Crystal; Space group; System; Theory; Remark; Result
amorphous InGaZnO4 cooled from the melt at 3 K/ps; -; "In atom (bonded to 5 O; 3.08 Å from the defect) at an O vacancy (charge +2; the missing O was bonded to 1 In, 2 Ga and 1 Zn; nearest metals In at 2.2 Å, Zn at 2.4 Å, Ga at 2.5 Å, Ga at 2.8 Å and In at 3.1 Å)"; r²SCAN; "such values missed their lab check, which had only other elements; a learned potential made the glass"; "quadrupole coupling C_Q of ¹¹⁵In -173 MHz; field-gradient asymmetry η 0.38"
Ta impurity at the (10-13) symmetric tilt boundary with [1-210] tilt axis in hexagonal close-packed Ru; -; one solute atom per 0.67 nm²; r²SCAN; this method missed its lab check; segregation energy from a substitutional site in bulk Ru (negative if bound) (most stable site) -0.58 eV
gaseous SiHBr⁻; -; doublet, anion of: bromosilylene; ωB97X-D3(BJ); -; "harmonic wavenumber (mode 1 of 3 in ascending order) 300 cm-1; harmonic wavenumber (mode 2 of 3 in ascending order) 716 cm-1; harmonic wavenumber (mode 3 of 3 in ascending order) 1940 cm-1"
one Co atom on free-standing monolayer 1H-MoSe2 with one Mo vacancy; -; -; HSE06+rVV10 on r²SCAN+rVV10 geometries; the same calculation in r2SCAN+rVV10 missed its lab check; "binding energy (at its deepest site, against the free atom, positive if bound) 6.58 eV; energy relative to an adatom on the pristine sheet (at its deepest site) -5.46 eV"
orthorhombic Pca2_1 HfO2:La (6.25% of cation sites) with compensating vacancies on 1.56% and additional uncompensated vacancies on 3.12% of the O sites; -; stress-free, one quasi-random Hf30La2O61 cell, single domain, axis 1 the long one and 3 along the polarization as counted from fluorite; r²SCAN+rVV10; not checked against measurements; "elastic constant C11 362 GPa; elastic constant C22 366 GPa; elastic constant C33 362 GPa; elastic constant C23 123 GPa; elastic constant C13 112 GPa; elastic constant C12 141 GPa"
AlBr(N(CH3)2)2 adsorbed on the Al termination of γ-TiAl(110); -; -; r²SCAN+rVV10//rev-vdW-DF2; "the same calculation in rev-vdW-DF2 missed its lab check on binding energies; the slab's lower magnetic state isn't used"; "harmonic free energy of adsorption at 10 Pa (200 °C) -1.47 eV; harmonic free energy of adsorption at 10 Pa (300 °C) -1.15 eV; harmonic free energy of adsorption at 10 Pa (400 °C) -0.83 eV"
gas-phase electron-impact dissociative ionization e + TiF(OH) → TiF⁺ + OH + 2e; -; -; PBE0-D3(BJ)//ωB97X-D3(BJ); not checked against measurements; thermochemical threshold energy at 0 K 12.08 eV
gaseous HfF4; -; name: hafnium tetrafluoride; binary-encounter-Bethe (BEB) theory on Hartree-Fock orbitals with an ωB97M-V threshold; "not checked against measurements; its ionization threshold is unsure; Hartree-Fock's electronic state may differ from DFT's"; "peak total electron-impact ionization cross section 7.08 Å²; electron energy at the peak of the ionization cross section 122 eV"
hexagonal carborundum; P63mc, hexagonal; Si interstitial at the C-core 30° basal Shockley partial dislocation, 4H polytype, Burgers vector 1/3⟨1-100⟩, line along ⟨11-20⟩, glide plane (0001), core structure: glide set, with its core atoms paired along the line, one defect per 12.3 Å of line; r²SCAN; "this method missed its lab check in Si; the core shifts or is rebuilt, so it depends on the defects' spacing"; "binding energy to the dislocation (positive if they attract, Fermi level at mid-gap, charge 0 at the core and +2 in the bulk) 6.22 eV; binding energy to the dislocation (positive if they attract, charge +2) 5.54 eV; binding energy to the dislocation (positive if they attract, charge +1) 6.88 eV; binding energy to the dislocation (positive if they attract, charge 0) 7.22 eV"
bare TiN(100); -; "reaction MoO2Cl2 → MoO2Cl* + Cl* at a full inhibitor layer of 1,3-dimethylimidazol-2-ylidene (bound by IMe → C5H7N2* + ½ H2; 3.4 per nm²), less one molecule per cell,, 1.78 nm² cell, gas at 10 Pa"; transition-state theory on r²SCAN+rVV10; "not checked against measurements; its electronic state is in doubt; the product can fall back, so it assumes a further step that takes 1 s; with estimated vibrations"; "log10 of the net rate per site in s⁻¹, ignoring competing reactions (250 °C) -6.6; log10 of the net rate per site in s⁻¹, ignoring competing reactions (400 °C) -4.9; log10 of the net rate per site in s⁻¹, ignoring competing reactions (550 °C) -3.8"
hydrogenated amorphous silicon carbonitride (SiCN:H) with 21% H (modelled as Si46N32C26H28); -; reaction Si-H + HF → Si-F + H2 of one molecule with one Si-H bond, at one 1.49 Å bond picked as typical, with the attacked Si bonded to H at 1.49, N at 1.81, C at 1.94 and C at 2.13 Å, and the leaving H to 1 Si; transition-state theory on r²SCAN+rVV10; "not checked against measurements; the glass is a bond-switching model; no tunnelling or back reaction"; "log10 of the prefactor in s⁻¹ (including the zero-point term, 25 °C) 13.4; log10 of the prefactor in s⁻¹ (including the zero-point term, 400 °C) 13.3; log10 of the prefactor in s⁻¹ (including the zero-point term, 900 °C) 13.2"
gaseous CuMe2; -; name: dimethylcopper; binary-encounter-Bethe (BEB) theory on Hartree-Fock orbitals with an ωB97M-V threshold; "not checked against measurements; its ionization threshold is unsure; Hartree-Fock's electronic state may differ from DFT's"; "electron-impact ionization rate coefficient (Maxwellian electrons, kT = 2 eV) 2.9e-16 m³/s; electron-impact ionization rate coefficient (Maxwellian electrons, kT = 3 eV) 2.1e-15 m³/s; electron-impact ionization rate coefficient (Maxwellian electrons, kT = 5 eV) 1.3e-14 m³/s; electron-impact ionization rate coefficient (Maxwellian electrons, kT = 10 eV) 6.5e-14 m³/s"
mono-H-terminated Si(111), one H per top-layer Si; -; etch step (*Si)SiBr3 + Br(g) → *Si• + SiBr4(g) (Br• breaking the last Si-Si back bond), 1.15 nm² cell; HSE06-D3(BJ)//r²SCAN+rVV10 with a CCSD(T) cluster correction; "not checked against measurements; its electronic state is in doubt; without the halogen atom's spin-orbit coupling"; reaction energy (from the separated reactants to the adsorbed products, before desorption) -1.09 eV
amorphous ternary oxide containing indium and gallium in a mole ratio of 1 to 1; -; "Ga atom (bonded to 4 O; 2.44 Å from the defect) at interstitial H (charge -1; as a hydroxyl; nearest metals Ga at 2.4 Å, Ga at 2.4 Å, Ga at 2.6 Å, In at 2.9 Å and In at 3.1 Å)"; r²SCAN; "not checked against measurements; a learned potential made the glass; it may ionize in a larger cell; metals trap two of the electrons, and in HSE06 such forms are almost never as stable as charge +1; includes a lasting rearrangement of the glass; without the cell's charged background, about 0.2 eV higher per unit of positive charge; with the core hole its sign may differ"; "initial-state Ga 1s binding-energy shift (relative to its element's mean in the defect-free film) -0.08 eV; initial-state Ga 1s binding-energy shift (relative to the same atom without the defect) -0.10 eV"
SiCl3⁻ formation from Zn(SiCl3)Cl by gas-phase DEA with loss of neutral ZnCl; -; -; ωB97M-V//ωB97X-D3(BJ); not checked against measurements; thermochemical threshold energy at 0 K 0.09 eV
a Si dangling bond (backed by two C and one N) with added H near the interface of nitrided SiO2 on 4H-SiC(11-20); -; 0.7 Å into the 4H-SiC from interface 2; r²SCAN; "one site in one model; a lower structure may be missing; the same calculation in HSE06 missed its lab check"; "binding energy (positive if bound) relative to a free H atom (charge 0 before and after) 3.94 eV; binding energy (positive if bound) relative to a free H atom (Fermi level at the VBM of 4H-SiC) 3.01 eV; binding energy (positive if bound) relative to a free H atom (Fermi level at mid-gap of 4H-SiC) 3.94 eV; binding energy (positive if bound) relative to a free H atom (Fermi level at the CBM of 4H-SiC) 3.71 eV"